Computed values

At the harmonic transition-state theory on RPBE//rev-vdW-DF2 level, the reaction CH2C(C)CH2* → CH2C(C)CH* + H* on Ru(10-15) shows a log10 k_fwd (s⁻¹) at 200 °C of 1.2, a log10 k_fwd (s⁻¹) at 300 °C of 3.3, a log10 k_fwd (s⁻¹) at 400 °C of 4.8 and a log10 of the backward rate constant in site⁻¹ s⁻¹ at 300 °C and unit coverages of 7.4. At the harmonic transition-state theory on rev-vdW-DF2 level, AlH(N(CH₃)₃)* → Al(N(CH₃)₃)* + H* on Mo(110) (remark: this method missed its lab check on barriers) shows a log10 k_fwd (s⁻¹) at 200 °C of 12.9, a log10 k_fwd (s⁻¹) at 300 °C of 12.9, a log10 k_fwd (s⁻¹) at 400 °C of 12.9 and a log10 of the backward rate constant in site⁻¹ s⁻¹ at 300 °C and unit coverages of 11.2.